Simulation summary

[LAK on r2SCAN geometries] In-Ga-O in the amorphous phase (In:Ga at. ratio 1:5), Ga atom (bonded to 5 O; to 4 O without the defect; 2.32 Å from the defect) at interstitial H (charge -1; as a hydroxyl; nearest metals Ga at 2.3 Å, Ga at 2.5 Å, Ga at 2.6 Å, Ga at 2.7 Å and Ga at 2.9 Å) (remark: such values missed their lab check; a learned potential made the glass; metals trap two of the electrons, and in HSE06 such forms are almost never as stable as charge +1; includes a lasting rearrangement of the glass): quadrupole interaction constant C_Q of the ⁷¹Ga nucleus = 8.4 MHz
[HSE06 on r2SCAN geometries] amorphous Ga-Zn oxide (Ga:Zn = 1:2), Ga atom (bonded to 5 O at 1.83 to 2.24 Å), defect-free, quenched sample 4 (remark: such values missed their lab check; a learned potential made the glass): quadrupole interaction constant C_Q of the ⁷¹Ga nucleus = 22.6 MHz
[HSE06 on r2SCAN geometries] amorphous In-Ga-Zn oxide (In:Ga:Zn = 1:3:6), Ga atom (bonded to 5 O; 3.61 Å from the defect) at an O vacancy holding two H (charge 0; as two H on metals; the missing O was bonded to 2 Ga and 1 Zn; nearest metals Ga at 1.8 Å, Ga at 1.9 Å, Zn at 2.5 Å, Ga at 2.6 Å and Zn at 3.2 Å) (remark: such values missed their lab check; a learned potential made the glass): quadrupole interaction constant C_Q of the ⁷¹Ga nucleus = -16.6 MHz
[r²SCAN] amorphous In-Ga-Zn oxide (In:Ga:Zn = 4:1:1), Ga atom (bonded to 5 O at 1.91 to 2.09 Å), defect-free, quenched sample 5 (remark: such values missed their lab check; a learned potential made the glass): quadrupole interaction constant C_Q of the ⁷¹Ga nucleus = -13.1 MHz, electric field gradient asymmetry parameter = 0.51
[HSE06 on r2SCAN geometries] amorphous In-Ga oxide (In:Ga = 2:1), Ga atom (bonded to 4 O; 3.67 Å from the defect) at interstitial H (charge -1; as H on metal; nearest metals In at 1.7 Å, In at 2.7 Å, In at 2.9 Å, In at 3.3 Å and In at 3.4 Å) (remark: such values missed their lab check; a learned potential made the glass; usually not the lowest form at this charge; includes a lasting rearrangement of the glass): quadrupole interaction constant C_Q of the ⁷¹Ga nucleus = 15.9 MHz
[r²SCAN] amorphous indium gallium zinc oxide with an atomic ratio of In:Ga:Zn = 5:1:6, Ga atom (bonded to 5 O at 1.84 to 2.08 Å), non-defective cell, melt-quench realization 5 (remark: such values missed their lab check; a learned potential made the glass): quadrupole interaction constant C_Q of the ⁷¹Ga nucleus = 12.4 MHz, electric field gradient asymmetry parameter = 0.56
[LAK on r2SCAN geometries] In-Ga-O in the amorphous phase (In:Ga at. ratio 1:2), Ga atom (bonded to 4 O; 3.22 Å from the defect) at an O vacancy holding two H (charge 0; as two H on metals; the missing O was bonded to 3 Ga; nearest metals Ga at 1.9 Å, Ga at 2.3 Å, Ga at 2.4 Å, Ga at 2.9 Å and Ga at 3.0 Å) (remark: such values missed their lab check; a learned potential made the glass; the sign means little, as η is near 1): quadrupole interaction constant C_Q of the ⁷¹Ga nucleus = -13.8 MHz
[LAK on r2SCAN geometries] In-Ga-O in the amorphous phase (In:Ga at. ratio 1:1), Ga atom (with a share of the trapped electrons; neighbours O at 1.83, 1.85 and 1.85 Å; nearest metal In at 2.79 Å; 1.63 Å from the defect) at an O vacancy with one H 4.3 Å away (charge -1; as H on metal; the missing O was bonded to 1 In and 2 Ga; the metals nearest to the vacant site are Ga at 1.6 Å, Ga at 1.7 Å, In at 1.8 Å, Ga at 2.7 Å and Ga at 4.2 Å) (remark: such values missed their lab check; a learned potential made the glass; metals trap two of the electrons, and in HSE06 such forms are almost never as stable as charge +1; the sign means little, as η is near 1): quadrupole interaction constant C_Q of the ⁷¹Ga nucleus = 11.1 MHz, electric field gradient asymmetry parameter = 0.97
[HSE06 on r2SCAN geometries] Ga-Zn-O in the amorphous phase (Ga:Zn at. ratio 1:1), Ga atom (bonded to 4 O; 1.83 Å from the defect) at an O vacancy (charge +2; the missing O was bonded to 3 Ga; nearest metals Ga at 1.8 Å, Ga at 2.2 Å, Ga at 2.5 Å, Zn at 2.9 Å and Zn at 3.8 Å) (remark: such values missed their lab check; a learned potential made the glass; includes a lasting rearrangement of the glass): quadrupole interaction constant C_Q of the ⁷¹Ga nucleus = -15.6 MHz
[r²SCAN] amorphous indium gallium zinc oxide with an atomic ratio of In:Ga:Zn = 1:4:1, Ga atom (neighbours O at 1.82, 1.83, 1.85 and 1.88 Å; nearest metal Zn at 2.76 Å; 3.68 Å from the defect) at interstitial H (charge +1; as a hydroxyl; nearest metals Ga at 2.4 Å, Ga at 2.4 Å, Zn at 2.4 Å, Ga at 2.8 Å and Zn at 3.1 Å) (remark: such values missed their lab check; a learned potential made the glass): quadrupole interaction constant C_Q of the ⁷¹Ga nucleus = 13.4 MHz, electric field gradient asymmetry parameter = 0.81
[HSE06 on r2SCAN geometries] Ga-Zn-O in the amorphous phase (Ga:Zn at. ratio 1:5), Ga atom (bonded to 4 O at 1.80 to 1.93 Å), non-defective cell, melt-quench realization 7 (remark: such values missed their lab check; a learned potential made the glass): quadrupole interaction constant C_Q of the ⁷¹Ga nucleus = 35.5 MHz
[r²SCAN] amorphous Ga-Zn oxide (Ga:Zn = 2:1), Ga atom (bonded to 4 O; 3.03 Å from the defect) at interstitial H (charge -1; as H on metal; nearest metals Ga at 1.6 Å, Ga at 2.7 Å, Zn at 2.8 Å, Zn at 3.0 Å and Ga at 3.0 Å) (remark: such values missed their lab check; a learned potential made the glass; usually not the lowest form at this charge; includes a lasting rearrangement of the glass; the sign means little, as η is near 1): quadrupole interaction constant C_Q of the ⁷¹Ga nucleus = 12.4 MHz, electric field gradient asymmetry parameter = 0.90
[LAK on r2SCAN geometries] amorphous indium gallium zinc oxide with an atomic ratio of In:Ga:Zn = 1:3:2, Ga atom (bonded to 4 O; 3.47 Å from the defect) at an O vacancy (charge 0; the missing O was bonded to 2 In and 1 Ga; nearest metals In at 1.3 Å, In at 1.8 Å, Ga at 2.9 Å, Zn at 3.3 Å and Zn at 3.5 Å) (remark: such values missed their lab check; a learned potential made the glass): quadrupole interaction constant C_Q of the ⁷¹Ga nucleus = 9.6 MHz
[HSE06 on r2SCAN geometries] amorphous indium gallium zinc oxide with an atomic ratio of In:Ga:Zn = 2:3:1, Ga atom (bonded to 4 O; to 5 O without the defect; 2.19 Å from the defect) at an O vacancy (charge 0; the missing O was bonded to 1 In and 2 Ga; nearest metals Ga at 1.6 Å, In at 1.7 Å, Ga at 2.2 Å, Zn at 2.9 Å and In at 3.1 Å) (remark: such values missed their lab check; a learned potential made the glass): quadrupole interaction constant C_Q of the ⁷¹Ga nucleus = 27.1 MHz
[LAK on r2SCAN geometries] amorphous In-Ga-Zn oxide (In:Ga:Zn = 3:1:1), Ga atom (bonded to 4 O; 3.63 Å from the defect) at interstitial H (charge +1; as a hydroxyl; nearest metals Zn at 2.4 Å, Zn at 2.4 Å, In at 2.7 Å, In at 2.9 Å and Ga at 3.0 Å) (remark: such values missed their lab check; a learned potential made the glass): quadrupole interaction constant C_Q of the ⁷¹Ga nucleus = 18.7 MHz
[HSE06 on r2SCAN geometries] amorphous indium gallium zinc oxide with an atomic ratio of In:Ga:Zn = 1:2:1, Ga atom (bonded to 5 O; to 4 O without the defect; 3.11 Å from the defect) at interstitial H (charge -1; as a hydroxyl; nearest metals Ga at 2.3 Å, Ga at 2.3 Å, Zn at 2.8 Å, Zn at 3.0 Å and In at 3.0 Å) (remark: such values missed their lab check; a learned potential made the glass; metals trap two of the electrons, and in HSE06 such forms are almost never as stable as charge +1; includes a lasting rearrangement of the glass): quadrupole interaction constant C_Q of the ⁷¹Ga nucleus = -20.8 MHz